We ran SevenNet-0 (machine-learned potential) on ordered Ba0.5Sr0.5Zr0.5Ti0.5O3 (space group Pmmm, #47) (remark: doubtful: the cell and its end members may not have kept one structure) and found that its energy of mixing from Ba2ZrTiO6 and Sr2ZrTiO6 in the P4/mmm structure is 2.285 meV/atom.